DFT results

ordered WS₀.₅Se₁.₅ (P3̄m1), P-3m1 order with 5% unlike pairs by LDA (remark: doubtful: it includes the strain energy of another functional's geometry) -> total energy with respect to the P3̄m1 configuration with 20% unlike-atom pairs 0.215 meV/atom
W2S3Se (P-6m2), P-6m2 order with 20% unlike pairs by PBE+D3(BJ) -> total energy with respect to the P3̄m1 configuration with 20% unlike-atom pairs -0.003 meV/atom